DFT results

Calculations on an In atom (bonded to 4 O at 1.99 to 2.23 Å; 2.6 Å from the defect's centre; 7.2 Å into the amorphous In3GaZn2O8 from the other interface) at an O vacancy (charge +2; 5.2 Å into the amorphous In3GaZn2O8 from the interface) in a stack of amorphous Al₂O₃ film on amorphous In₃GaZn₂O₈ with r2SCAN ΔSCF on HSE06 geometries (remark: atoms' shifts narrowly missed their lab check; one small model of the interface; includes a wider rearrangement of the stack) yield an In 3d CLS vs. mean BE inside defect-free a-In₃GaZn₂O₈ of 0.88 eV.

With PBEsol ΔSCF on HSE06 geometries, we obtain for an In atom (bonded to 4 O at 2.11 to 2.19 Å and 1 S at 2.57 Å; bonded to the added S; 0.8 Å into the amorphous Al2O3 from the interface) at an O vacancy with added S (charge +2; 1.6 Å into the amorphous InGaZnO4 from the interface) in a stack of amorphous Al2O3 on amorphous InGaZnO4 (remark: atoms' shifts narrowly missed their lab check; one small model of the interface) an In 3d chemical shift relative to the same atom in the absence of the defect of 0.46 eV, an initial-state part of the defect-induced In 3d BE shift (same atom, with vs. without the defect) of 0.66 eV and a final-state contribution to the In 3d core-level shift relative to the same atom without the defect of -0.20 eV.

With LAK ΔSCF on r2SCAN geometries, we obtain for an In atom (neighbours O at 2.12, 2.14, 2.15, 2.20, 2.21 and 2.22 Å; nearest metal Ga at 3.15 Å; 2.69 Å from the defect) at interstitial H (charge +1; as a hydroxyl; nearest metals In at 2.5 Å, In at 2.7 Å, Ga at 2.7 Å, In at 2.7 Å and In at 2.9 Å) in amorphous InGaO_x (In/Ga = 2/1) (remark: not checked against measurements; a learned potential made the glass; without the cell's charged background, about 0.2 eV higher per unit of positive charge) a XPS chemical shift ΔE_b of the In 3d level relative to its mean in the defect-free film of 0.31 eV.

Calculations on an In atom (with a share of the trapped electrons; neighbours O at 2.10, 2.28 and 2.33 Å; H at 1.86 Å; nearest metal Ga at 2.60 Å; 1.84 Å from the defect) at an O vacancy with one H 2.3 Å away (charge -1; as H on metal; the missing O was bonded to 2 In and 2 Ga; the metals nearest to the vacant site are In at 1.8 Å, Ga at 2.2 Å, In at 2.4 Å, Ga at 2.4 Å and In at 2.8 Å) in amorphous In-Ga-Zn oxide (In:Ga:Zn = 3:2:1) with LAK ΔSCF on r2SCAN geometries (remark: not checked against measurements; a learned potential made the glass; metals trap two of the electrons, and in HSE06 such forms are almost never as stable as charge +1; without the cell's charged background, about 0.2 eV higher per unit of positive charge) yield a XPS chemical shift ΔE_b of the In 3d level relative to its mean in the defect-free film of -0.36 eV.

Calculations on an In atom (with a share of the trapped electrons; neighbours O at 2.05, 2.16, 2.20, 2.31 and 2.42 Å; nearest metal Zn at 2.98 Å; 2.14 Å from the defect) at an O vacancy with one H 3.4 Å away (charge -1; as H on metal; the missing O was bonded to 1 In, 1 Ga and 2 Zn; the metals nearest to the vacant site are In at 1.4 Å, In at 2.1 Å, In at 2.1 Å, Zn at 3.0 Å and Ga at 3.4 Å) in amorphous multicomponent oxide with In, Ga and Zn cations in a mole ratio of 4:2:3 with LAK ΔSCF on r2SCAN geometries (remark: not checked against measurements; a learned potential made the glass; metals trap two of the electrons, and in HSE06 such forms are almost never as stable as charge +1; without the cell's charged background, about 0.2 eV higher per unit of positive charge) yield a XPS chemical shift ΔE_b of the In 3d level relative to its mean in the defect-free film of -0.52 eV.

With HSE06 ΔSCF on r2SCAN geometries, we obtain for an In atom (neighbours O at 2.03, 2.09, 2.12 and 2.39 Å; H at 1.80 Å; nearest metal Zn at 3.25 Å; 1.8 Å from the defect) at an O vacancy holding two H (charge 0; as two H on metals; the missing O was bonded to 2 In, 1 Ga and 1 Zn; nearest metals Zn at 2.1 Å, Ga at 2.1 Å, In at 2.2 Å, In at 2.3 Å and In at 3.4 Å) in amorphous multicomponent oxide with In, Ga and Zn cations in a mole ratio of 5:1:3 (remark: not checked against measurements; a learned potential made the glass) a XPS chemical shift ΔE_b of the In 3d level relative to its mean in the defect-free film of -0.38 eV.

With HSE06 ΔSCF on r2SCAN geometries, we obtain for a defect pair of In-site Mg and a P-site vacancy in indium phosphide InP (charge +2, atom: In with 3 P at 2.49 to 2.50 Å, 3.1 Å from the defect) (remark: such values missed their lab check, which had only other elements; one k-point can split like atoms by about 0.3 eV) an In 3d core-level shift relative to the perfect crystal of 1.14 eV.

With HSE06 ΔSCF on r2SCAN geometries, we obtain for an In atom (with a share of the trapped electrons; neighbours O at 2.08, 2.22 and 2.26 Å; nearest metal In at 2.93 Å; 3.18 Å from the defect) at interstitial H (charge -1; as a hydroxyl; nearest metals In at 2.4 Å, In at 2.6 Å, In at 2.6 Å, In at 2.9 Å and In at 2.9 Å) in In₂O₃ in the amorphous state (remark: not checked against measurements; a learned potential made the glass; it may ionize in a larger cell; metals trap two of the electrons, and in HSE06 such forms are almost never as stable as charge +1; includes a lasting rearrangement of the glass; without the cell's charged background, about 0.2 eV higher per unit of positive charge) a XPS chemical shift ΔE_b of the In 3d level relative to its mean in the defect-free film of -0.32 eV.

With PBEsol ΔSCF on HSE06 geometries, we obtain for an In atom (bonded to 5 O at 2.04 to 2.32 Å; 3.1 Å from the defect's centre; 0.5 Å into the amorphous InGaZn4O7 from the interface) at an O vacancy (charge +2; 2.0 Å into the amorphous InGaZn4O7 from the interface) in a stack of amorphous HfO2 on amorphous InGaZn4O7 (remark: atoms' shifts narrowly missed their lab check; one small model of the interface; includes a wider rearrangement of the stack; atoms move off their sites) an In 3d chemical shift relative to the same atom in the absence of the defect of 0.50 eV, an initial-state part of the defect-induced In 3d BE shift (same atom, with vs. without the defect) of 0.56 eV and a final-state contribution to the In 3d core-level shift relative to the same atom without the defect of -0.06 eV.

Calculations on an In atom (with a share of the trapped electrons; neighbours O at 2.16, 2.18, 2.27 and 2.38 Å; nearest metal Zn at 2.67 Å; 1.72 Å from the defect) at an O vacancy with one H 2.6 Å away (charge -1; as H on metal; the missing O was bonded to 2 In and 1 Zn; the metals nearest to the vacant site are Zn at 1.7 Å, In at 1.7 Å, In at 1.9 Å, In at 3.2 Å and Zn at 3.7 Å) in amorphous InZnO_x (In/Zn = 1/2) with HSE06 ΔSCF on r2SCAN geometries (remark: not checked against measurements; a learned potential made the glass; metals trap two of the electrons, and in HSE06 such forms are almost never as stable as charge +1; without the cell's charged background, about 0.2 eV higher per unit of positive charge) yield a XPS chemical shift ΔE_b of the In 3d level relative to its mean in the defect-free film of -0.03 eV.

Calculations on a defect pair of Ga-site In and Ga-site Mg in gallium nitride GaN (charge -1, atom: In with 4 N at 2.08 to 2.13 Å, part of the defect) with PBEsol ΔSCF on r2SCAN geometries (remark: such values missed their lab check, which had only other elements) yield an In 3d BE shift referenced to the indium-on-gallium defect with charge 0 of -0.46 eV.

Calculations on an In atom (neighbours O at 2.06, 2.08, 2.11, 2.18 and 2.18 Å; nearest metal Zn at 3.24 Å; 2.16 Å from the defect) at an O vacancy (charge +2; the missing O was bonded to 2 In and 2 Ga; nearest metals In at 2.2 Å, Ga at 2.3 Å, Ga at 2.4 Å, In at 2.7 Å and Ga at 3.3 Å) in InGaZnO₄ in the amorphous state with LAK ΔSCF on r2SCAN geometries (remark: not checked against measurements; a learned potential made the glass; without the cell's charged background, about 0.2 eV higher per unit of positive charge) yield a XPS chemical shift ΔE_b of the In 3d level relative to its mean in the defect-free film of 0.36 eV.

With LAK ΔSCF on r2SCAN geometries, we obtain for an In atom (neighbours O at 2.11, 2.11, 2.13, 2.19, 2.21 and 2.46 Å; nearest metal Ga at 2.94 Å) in amorphous InGaO_x (In/Ga = 1/5) (melt-quench model no. 6, without defects) (remark: not checked against measurements; a learned potential made the glass) a XPS chemical shift ΔE_b of the In 3d level relative to its mean in the defect-free film of -0.03 eV.

Calculations on an In atom (neighbours O at 2.06, 2.13, 2.20 and 2.21 Å; H at 1.77 Å; nearest metal Zn at 3.24 Å; 1.77 Å from the defect) at an O vacancy holding two H (charge +2; as one H on metal and a hydroxyl; the missing O was bonded to 4 In; nearest metals In at 2.1 Å, In at 2.3 Å, In at 2.3 Å, In at 2.7 Å and Zn at 3.7 Å) in amorphous InZnO_x (In/Zn = 2/1) with r2SCAN ΔSCF (remark: not checked against measurements; a learned potential made the glass; without the cell's charged background, about 0.2 eV higher per unit of positive charge) yield a XPS chemical shift ΔE_b of the In 3d level relative to its mean in the defect-free film of 0.17 eV.

With HSE06 ΔSCF on r2SCAN geometries, we obtain for an In atom (with a share of the trapped electrons; neighbours O at 2.07, 2.22, 2.26 and 2.28 Å; nearest metal In at 2.83 Å; 1.9 Å from the defect) at an O vacancy holding one H (charge -1; as H on metal; the missing O was bonded to 3 In and 1 Zn; nearest metals In at 1.9 Å, Zn at 2.2 Å, In at 2.3 Å, In at 2.5 Å and Ga at 3.2 Å) in amorphous multicomponent oxide with In, Ga and Zn cations in a mole ratio of 4:1:1 (remark: not checked against measurements; a learned potential made the glass; it may ionize in a larger cell; metals trap two of the electrons, and in HSE06 such forms are almost never as stable as charge +1; without the cell's charged background, about 0.2 eV higher per unit of positive charge) a XPS chemical shift ΔE_b of the In 3d level relative to its mean in the defect-free film of -0.83 eV.

With HSE06 ΔSCF, we obtain for an In atom (bonded to 5 O at 2.11 to 2.25 Å; 2.4 Å from the defect's centre; 0.1 Å into the amorphous In3GaZn2O8 from the interface) at an O vacancy (charge +2; 0.7 Å into the amorphous In3GaZn2O8 from the interface) in a stack of amorphous HfO₂ film on amorphous In₃GaZn₂O₈ (remark: atoms' shifts narrowly missed their lab check; one small model of the interface; not converged with the cell's size) an In 3d chemical shift relative to the same atom in the absence of the defect of 0.67 eV.